DFT results

PET-MAD-S 1.6 (machine-learned potential) gives Cu5Si [P-62m, no. 189] (under uniaxial strain of -1% in the [11-20] direction) (remark: without LO-TO splitting) an ω_max(Γ) of 293 cm-1.